amorphous gallium-zinc oxide (2:1 Ga:Zn), O atom (of a hydroxyl; neighbours Zn at 1.91 Å (which has 4 O), Zn at 1.95 Å (4 O), Zn at 2.07 Å (4 O); H at 1.017 Å; 1.02 Å from the defect) at interstitial H (charge +1; as a hydroxyl; nearest metals Zn at 2.2 Å, Zn at 2.4 Å, Zn at 2.5 Å, Ga at 2.7 Å and Zn at 2.9 Å) by r2SCAN with a full core hole (remark: such values missed their lab check; a learned potential made the glass) → O K-edge onset energy relative to that of the same atom in the defect-free cell 2.10 eV, O K-edge XAS centroid shift vs. the same atom in the defect-free structure 0.83 eV